DFT results

At the r²SCAN + T-matrix and Boltzmann transport level, V_C in 4H-SiC (4H structure, h site of the C sublattice, defect charge +2, 1 × 10^20 defects per cm³, scattering by free carriers omitted, mean over directions) (remark: this method missed its lab check on dopants that give free carriers; the defect's scattering is probably a little low; a lower structure may have been missed; this charge state may not be the stable one) shows a kL (T = 300 K, boundary scattering length 20 nm) of 24.3 W/(m K), a kL (T = 300 K, boundary scattering length 100 nm) of 49.0 W/(m K) and a kL (T = 300 K, boundary scattering length 1000 nm) of 85.8 W/(m K).